First-principles data

- In8Al2P6SbAs3 in Pm, No. 6: r2SCAN (remark: doubtful: it includes the strain energy of another functional's geometry) mixing energy relative to In4AlP3As2 and In4AlP3Sb2 in the R3m structure -0.938 meV/atom
- CaMgO4 in P21/c: MACE-MPA-0 (machine-learned potential) cell volume per atom 12 Å³ per atom
- Sr-Ag compound SrAg2 in Imma, No. 74, (110) face, 10.1 Å thick film: PBEsol specific surface energy 0.9 J m-2
- Au (gold), slab model of the (311) surface, thickness ≈ 12 Å: PBEsol WF 5.1 eV
- wurtz-stannite Li2CdSnS4, Se dopant on a S site (Se_S) (site 2 of 3), site fraction 1/16: PBE substitution energy E_sub 0.2 eV
- WMoS2Se2 in Pm, No. 6, 2D slab, number of layers: 1: optB88-vdW E_vac − E_VBM 5.7 eV
- FeCoP (iron cobalt phosphide) in Pnma, No. 62, (001) face, 9.7 Å thick film: PBEsol WF 4.6 eV
- Au-Sn compound AuSn2 in Fm-3m, No. 225, (111) face, 3.9 Å thick film: WC DOS near EF (about ±0.2 eV) 0.567 states/eV per atom
- Ta-Mo-Co compound Ta2MoCo in Fm-3m, No. 225: PBEsol (remark: without LO-TO splitting) highest Γ-point phonon frequency 240 cm-1
- MoSi2-type Au2Al(110) slab, 9.4 Å thick film: LDA average nearest-neighbor distance ⟨dNN⟩ 2.711 angstrom, slab thickness d between the centres of the outermost atoms 7.108 angstrom, minimum interatomic distance 2.708 angstrom
- rock-salt tin monoselenide(001) slab in Fm-3m, No. 225, 15.0 Å thick film: PET-OMat-S (machine-learned potential) specific surface energy 0.1 J m-2
- ordered W0.5Mo0.5O3 in Pmn21, No. 31, 2D slab, number of layers: 1: PBE computed minimum direct band gap 2.087 eV
- Nb-W compound NbW2 in P-3m1, No. 164, (10-10) face, 3.9 Å thick film: PBEsol DOS near EF (about ±0.2 eV) 1.040 states/eV per atom
- Pb3CdTe4 in C2/m, (100) surface, 14.6 Å film: PBE computed minimum direct band gap 0.837 eV
- Co3NiGeSi3 in R3, No. 146, neutral vacant Si site (Va_Si), 32-atom simulation cell: PBEsol DOS near EF (about ±0.4 eV) 0.375 states/eV per atom
- ordered Sn0.75Si0.25O2 in Cmmm, No. 65, neutral vacant Sn site (Va_Sn) (site 2 of 2), 24-atom simulation cell, with respect to the elemental phases: PBE (remark: doubtful) defect formation enthalpy ΔHf 10.0 eV
- SnGeSSe in P21/m, No. 11: GLLB-SC hole effective mass mh* harmonically averaged over directions 0.294 m0
- Co-Ni-Al compound CoNiAl2 in P4/mmm, No. 123: r2SCAN magnetization M 0.3 μB per atom
- Ge4NF4Cl in Cm, No. 8, 2D slab, 2L: HSE06@PBE (remark: doubtful) E_vac − E_VBM 4.7 eV
- Nb4CN2(100) slab in I-4m2, No. 119, 8.8 Å thick film: PBE WF 3.0 eV
- TiSiC2 in P3m1, No. 156: PBE computed max. energy gap near EF 1.089 eV, computed electronic gap between occupied and empty levels 1.089 eV
- Ta6CN2 in P312, No. 149: PBEsol bulk elastic modulus 299 GPa
- YAl3N4 (yttrium aluminum nitride) in C2/m, No. 12: PBE lattice constant a 9.981 angstrom, b 3.010 angstrom, c-axis lattice parameter 5.626 angstrom, ρ_calc 4.476 g/cm3, average nearest-neighbor distance ⟨dNN⟩ 2.036 angstrom, lattice angle β of the conventional cell 97.44 °
- delafossite LaCuO2 in R-3m, (11-20) surface, 7.6 Å film: PBE E_vac − E_CBM 1.5 eV